Calculated properties

one extra water molecule, undissociated or as two hydroxyl groups, in amorphous Ga-Zn oxide with Ga:Zn = 1:2, at a site beside a void where it rests at charge 0 as two hydroxyls, with O bonded to Ga at 1.90 Å, Zn at 2.03 Å, Zn at 2.44 Å, and O bonded to Zn at 1.99 Å, Zn at 2.05 Å, Zn at 2.36 Å
functional: DD-PBE0
remark: a learned potential made the glass; not checked against measurements, and a related check on crystals missed; one site in one model
energy as two hydroxyls less that as the whole molecule: -0.48 eV